1. rhombohedral CsHSe(11-20) (R3m, no. 160), film 14.0 angstroms in thickness: sX-LDA calculated energy gap 3.2 eV